First-principles data

- bixbyite indium oxide (Ia-3), point defect C_i, charge +4, no free-carrier scattering, 1e20 defects/cm³: HSE06 (partly with r2SCAN force constants) + T-matrix and Boltzmann transport (remark: the same calculation in r2SCAN missed its lab check on dopants that give free carriers; the defect's scattering is probably a little low) mean phonon-defect scattering rate at 0.5 THz (force-constant perturbation only) 0.36 ns⁻¹, mean phonon-defect scattering rate at 1 THz (force-constant perturbation only) 6.7 ns⁻¹, mean phonon-defect scattering rate at 1.5 THz (force-constant perturbation only) 44 ns⁻¹, mean phonon-defect scattering rate at 2 THz (force-constant perturbation only) 170 ns⁻¹, mean phonon-defect scattering rate at 3 THz (force-constant perturbation only) 180 ns⁻¹, mean phonon-defect scattering rate at 4 THz (force-constant perturbation only) 160 ns⁻¹
- amorphous In-Zn oxide (In:Zn = 2:1), O atom (bonded to 3 In; to 4 In without the defect; 2.44 Å from the defect) at interstitial H (charge -1; as a hydroxyl; nearest metals In at 2.4 Å, In at 2.5 Å, In at 2.6 Å, Zn at 2.6 Å and In at 2.9 Å): HSE06 on r2SCAN geometries (remark: such values missed their lab check; a learned potential made the glass; the structure isn't a minimum in HSE06; it may ionize in a larger cell; metals trap two of the electrons, and in HSE06 such forms are almost never as stable as charge +1; includes a lasting rearrangement of the glass) NQCC C_Q for ¹⁷O 4.87 MHz
- Mg1 Se8 Zn7 (F-43m), point defect H_i, an ordered alloy: DD-RSH-CAM (remark: a lower state may be missing; this method missed its lab check) transition level (-/+) above E_v 2.03 eV, transition level (-/+) below E_c 1.17 eV
- H-containing amorphous SiOCN (11 at.% H, simulated as Si40O40N18C10H14), reaction Si-N + H2S → Si-SH + H-N of one molecule with one Si-N bond, at one 1.74 Å bond picked as typical, with the attacked Si bonded to 2 O and 2 N, and the leaving N to 3 Si at angles of 107° and 124° to the bond: rev-vdW-DF2 on r2SCAN+rVV10 geometries (remark: barely checked against measurements; the glass is a bond-switching model; probably about 0.2 eV too low, to judge by coupled cluster on molecules) transition state energy E_TS (referenced to the free gas and pristine glass) 2.11 eV, energy barrier relative to the most stable pre-reaction complex at the bond 2.72 eV
- monoclinic zirconia, point defect Ag_Zr, charge +1, atom: O with 1 Ag at 2.00 Å and 2 Zr at 2.11 to 2.14 Å, 2.0 Å from the defect: r²SCAN (remark: metastable, as the same atoms form a lower defect; the ground state's spin is unsure) ground-state q_Bader(O) -1.01 e
- interstitial O near the interface of Hf0.5Zr0.5O2/SiO2 on Si(001), 0.1 Å into the amorphous Hf0.5Zr0.5O2 from interface 2, the first interface of SiO2 with Hf0.5Zr0.5O2, bonded to 1 Si + 2 Zr at charge 0, bonded to 1 Si + 2 Zr at charge -2: r²SCAN (remark: one site in one model; one charge is only metastable; the defect moves or rebonds away from this site; its depth differs with its charge; the same calculation in HSE06 missed its lab check) defect level (0/-2) above E_V of silicon -1.89 eV
- substitutional Al on Si sites at the WSi2(110)/TiN(111) interface (tetragonal WSi2, N-terminated TiN), one solute atom per 0.71 nm², matched at 4:9 surface cells, rotated by 0.2°, TiN strained by 1.2% and 0.4%: r²SCAN (remark: not checked against measurements; an idealized interface, with no sites tried inside the TiN; may not be fully relaxed; the fracture surfaces are metastable) substitutional-solute segregation energy to the WSi2 fracture surface from bulk WSi2 (negative for favorable segregation) -0.27 eV
- orthorhombic antipolar ZrO2 (space group No. 61, Pbca) containing lanthanum on 12.5% and tungsten on 6.25% of its cation sites, stress-free, one quasi-random Zr26La4W2O64 cell: r2SCAN+rVV10 effective coordination number (ECN) of O 3.1, average length of bonds to O 2.138 Å
- reaction WOCl4* + Si* → WOCl3* + SiCl* on Si-terminated tetragonal WSi2(112) precovered with 12.1 O per nm², 1.24 nm² cell: harmonic transition-state theory on optB88-vdW//rev-vdW-DF2 (remark: the same calculation in rev-vdW-DF2 missed its lab check on clean surfaces' barriers; the surface itself rearranges; it may split as it lands; the layer rearranges into a higher form than its reference, and a lower one may exist; the barrier may be far too high, as the path may not begin at the reactant's lowest pose; may include a further rebuilding of the surface; a lower path may have been missed) log10(k_f/s⁻¹) at 200 °C, per site at unit coverages -41.5, log10(k_f/s⁻¹) at 300 °C, per site at unit coverages -32.1, log10(k_f/s⁻¹) at 400 °C, per site at unit coverages -25.5
- vacancy-compensated C-doped ZrO2 (monoclinic, P21/c) with 3.12% C on anion sites and 3.12% vacancies on O sites, stress-free, Zr32C2O60 cell: r2SCAN+rVV10 (remark: not checked against measurements) shortest lattice parameter of the pseudocubic cell 5.160 Å, intermediate axis length of the pseudocubic unit cell 5.215 Å, longest cell edge in the pseudocubic setting 5.339 Å
- hexagonal La2O3 (P-3m1), F on O's site next to a vacancy of O, charge -1, spin 1, on the O site with 6 La at a mean 2.73 Å and the O site with 4 La at a mean 2.39 Å, about Cs symmetry, nucleus: La with 7 O at 2.32 to 2.75 Å, 6.62 Å from the atom with the most spin, mean of 2 alike: DD-PBE0 on HSE06 geometries (remark: hardly checked against measurements for such a metal; the orbital term is left out, and may be large; the isotropic part lacks core polarization) ¹³⁹La isotropic hyperfine coupling constant 8.29 MHz, anisotropic ¹³⁹La hyperfine coupling constant b (A∥ = a + 2b) -0.15 MHz
- α-quartz SiO2 (P3221), C on Si's site next to a vacancy of O, net spin 0 μB at charge -2 and 1 μB at charge -3, in a metastable form at charge -2: HISS (remark: it has rearranged away from the named sites; an unsure charge correction; one vibration describes it poorly; such barriers missed their lab check, and real ones can be far lower) classical electron trapping barrier from configuration-coordinate potential energy curves, defect charge -2 before capture 1.45 eV
- Ga-site vacancy close to the interface of SiO2 on the polar GaN faces, 6.0 Å into the GaN from interface 1, the Ga face, (0001), of GaN against SiO2, at a site bonded to 4 N: HSE06 (remark: one site in one model; the defect moves or rebonds away from this site; not converged with the cell's size; an unsure charge correction; this method missed its lab check; includes rebonding) vertical charge transition level above the GaN VBM (charge +4 → +3) 1.35 eV, relaxation energy after the vertical transition from charge +4 to +3 1.06 eV, vertical charge transition level above the GaN VBM (charge +3 → +4) -0.66 eV, relaxation energy after the vertical transition from charge +3 to +4 0.96 eV, mass-weighted atomic displacement on charge capture or emission, ΔQ (+4/+3) 2.2 amu^½ Å
- reaction (CH3)2NNH2* → N(CH3)2* + NH2* on Ru(0001) precovered with 1.3 dmbd per nm², 1.59 nm² cell, dmbd: 2,3-dimethylbutadiene: harmonic transition-state theory on rev-vdW-DF2 (remark: this method missed its lab check on clean surfaces' barriers; may be too fast, as any rise to the separated fragments isn't counted) log10(k_f/s⁻¹) at 200 °C 10.4, log10(k_f/s⁻¹) at 300 °C 10.9, log10(k_f/s⁻¹) at 400 °C 11.2
- O vacancy with added H and OH near the interface of nitrided SiO2 on the polar faces of 4H-SiC, 0.9 Å into the amorphous SiO2 from interface 1, the Si face, (0001), of 4H-SiC against nitrided SiO2: HSE06 (remark: one site in one model; its rebonding leaves an atom further out short of a bond; the defect moves or rebonds away from this site; this method missed its lab check) isotropic Si-29 hyperfine coupling constant of the atom with the largest spin density, charge state +1 -587.7 MHz
- beryllium and hafnium co-doped zinc blende AlN, 12.5 at.% Be and 12.5 at.% Hf on the cation sublattice, stress-free, one quasi-random Al36Be6Hf6N48 cell: r²SCAN (remark: not checked against measurements) unit-cell parameter a 4.403 Å
- SiH3Cl* on TaSi2(10-12) (Si-terminated) with 6.5 I per nm² pre-adsorbed, 1.53 nm² cell: r2SCAN+rVV10//rev-vdW-DF2 (remark: the same calculation in rev-vdW-DF2 missed its lab check on clean surfaces; the surface itself rearranges; an adsorbed state may be short-lived; it may split as it lands; it binds differently on the clean surface) ΔΔE_ads vs. clean surface (positive = weaker binding) 0.76 eV
- vanadium nitride (P-6m2), vacancy-mediated Fe diffusion, on N's site, paired with a vacancy of N: r²SCAN (remark: not checked against measurements; an upper bound; activation energies built on it missed their lab check) migration energy in the (001) plane 3.57 eV, upper bound on the migration barrier for three-dimensional diffusion 4.38 eV, energy of the highest solute–vacancy exchange transition state above the lowest-energy solute–vacancy pair 3.16 eV
- non-crystalline In-Zn oxide of metal composition In:Zn = 1:2, O atom (bonded to 2 In and 2 Zn; 3.65 Å from the defect) at an O vacancy holding one H (charge +1; as H on metal; the missing O was bonded to 4 Zn; nearest metals Zn at 1.9 Å, Zn at 1.9 Å, Zn at 2.4 Å, Zn at 3.1 Å and Zn at 3.2 Å): HSE06 on r2SCAN geometries (remark: such values missed their lab check; a learned potential made the glass; the sign means little, as η is near 1) NQCC C_Q for ¹⁷O 2.20 MHz
- otherwise clean Si(001)-2×1, with its top layer of Ge, reaction GeCl3* → GeCl2* + Cl* (decomposition of an adsorbed fragment; the group's Cl moves to a surface Ge atom that is two bonds from its site, and its Ge atom bonds to a surface Ge atom that is two bonds from its site) at the two atoms of one dimer (Ge-GeCl3 and Ge-Cl), 2.36 nm² cell: RPBE//r2SCAN+rVV10 (remark: not checked against measurements; a state with two lone dangling bonds may have a lower, spin-polarized form) reaction energy 0.10 eV
- cubic Y2O3 (Ia-3), N on O's site, charge +2, C1 symmetry, local vibrational mode: the only one, mainly a stretch of O-N: PBEsol at r2SCAN's lattice (remark: its lab check passed, but had no case like this) harmonic frequency 1034 1/cm
- EtSH adsorbed on fluorinated MgO(111), with 13.1 bridging F per nm², coverage 1.09 per nm², intact: r2SCAN+rVV10 adsorption-induced deformation energy of the surface 0.00 eV, adsorbate strain energy (distortion/interaction analysis) 0.00 eV, ΔE_int of the deformed adsorbate and slab -0.26 eV, adsorption energy contribution from nonlocal vdW correlation -0.19 eV
- 2L InS with GaSe-type layers in antiparallel orientation and AbbA BaaB registry, sites lettered from the bottom, anions in capitals: r2SCAN+rVV10 (remark: not checked against measurements) valence band edge E_v relative to the upper vacuum level (at fractional position 0.18 along the line from Γ to K) -6.401 eV, share of the VBM partial charge density in layer 1 from the bottom 50 %, share of the VBM partial charge density in layer 2 from the bottom 50 %, CBM energy at the Γ point referenced to the top-surface vacuum level -4.521 eV, projected weight of the lowest-energy conduction band state on layer 1 from the bottom 50 %, projected weight of the lowest-energy conduction band state on layer 2 from the bottom 50 %
- F-modified TiN(100) (2.8 F nm⁻² added to the bare surface), recoil ejection of TiF from the surface, kick along the outward normal to the group TiF as a whole, which has 5 Ti-N bonds to the surface and whose Ti lies 1.82 Å below the highest atom, 0.71 nm² cell at 0 K: r²SCAN (remark: not checked against measurements) unrelaxed removal energy of neutral TiF (all atoms fixed) 8.25 eV
- (In, La)-codoped AlN in the rocksalt structure (4.17% and 4.17% of cation sites, respectively), stress-free, one quasi-random Al44In2La2N48 cell: LDA (remark: the same calculation in r2SCAN+rVV10 missed its lab check) energy relative to the wurtzite phase 333.6 meV per formula unit
- amorphous In-Ga-Zn oxide (In:Ga:Zn = 1:2:1), Zn atom (bonded to 4 O; 3.91 Å from the defect) at interstitial H (charge -1; as H on metal; nearest metals Ga at 1.6 Å, Ga at 1.8 Å, Ga at 2.8 Å, In at 3.0 Å and Ga at 3.2 Å): r²SCAN (remark: not checked against measurements; a learned potential made the glass; usually not the lowest form at this charge; without the cell's charged background, about 0.2 eV higher per unit of positive charge; with the core hole its sign may differ) initial-state zinc 1s core-electron binding energy minus its mean value in the film without defects -0.65 eV, Zn 1s BE shift (initial state only, same atom, defective minus pristine) 0.03 eV
- the reaction Al(N(CH3)2)2I* → Al(N(CH3)2)2* + I* on Al-terminated D023-ZrAl3(110): harmonic transition-state theory on r2SCAN+rVV10//rev-vdW-DF2 (remark: the same calculation in rev-vdW-DF2 missed its lab check on barriers) log10(k_f/s⁻¹) at 200 °C 8.9, log10(k_f/s⁻¹) at 300 °C 9.5, log10(k_f/s⁻¹) at 400 °C 10.0, 300 °C reverse rate constant per site at unit coverages, log10(k/s⁻¹) 7.9, log10 of the reactive sticking coefficient at 300 °C 0.0
- gas-phase ligand exchange MoCp2Cl2 + BH3 → MoHCp2Cl + BH2Cl: transition-state theory with Eckart tunneling on r2SCAN-D4//ωB97X-D3(BJ) (remark: not checked against measurements) log₁₀ of the rate coefficient in cm³ molecule⁻¹ s⁻¹ at 100 °C in the high-pressure limit -19.1, log₁₀ of the rate coefficient in cm³ molecule⁻¹ s⁻¹ at 200 °C in the high-pressure limit -18.0, log₁₀ of the rate coefficient in cm³ molecule⁻¹ s⁻¹ at 300 °C in the high-pressure limit -17.3, log₁₀ of the rate coefficient in cm³ molecule⁻¹ s⁻¹ at 400 °C in the high-pressure limit -16.7
- 4H-silicon carbide, point defect Mo_i, 4H polytype, charge +1, spin 1/2, about C3v symmetry, nucleus: Mo with 6 Si at 2.19 to 2.57 Å and 6 C at 2.19 to 2.31 Å, part of the defect and with the most spin: PBEsol on HSE06 geometries atomic spin population (Voronoi partitioning) 0.508 electrons
- HCOO(ads) on (CH3)3CN-precovered Mo(321) with a (CH3)3CN areal density of 3.0 × 10^14 cm⁻², 1.67 nm² cell: rev-vdW-DF2 (remark: the layer rearranges into a higher form than its reference, and a lower one may exist; the layer has a lower arrangement that the search missed; the search may have missed a lower arrangement of the layer) adsorbate net charge from Bader charge analysis -0.74 e, work function change upon adsorption, ΔΦ -0.02 eV, largest harmonic frequency of the adsorbed species 2949 1/cm
- BP (F-43m) with 6.25% of the B atoms replaced by Be (2.7×10²¹ cm⁻³), periodic array of neutral dopants, at the undoped r2SCAN lattice, no spin-orbit coupling: r²SCAN (remark: the same calculation in HSE06 missed its lab check) calculated energy gap change of the dopant-free host with an equal number of holes in a homogeneous neutralizing background 0.039 eV, optical effective mass for the same hole doping modelled by a uniform neutralising background instead of dopants 0.448 m_0, bare plasma energy of the undoped host with the same number of holes in jellium 2.87 eV
- Si_W+V_S defect complex in free-standing 2H-WS2 single layer: rev-vdW-DF2 (remark: not checked against measurements) formation energy when neutral (from diamond-structure Si, bcc W and α-S) 5.57 eV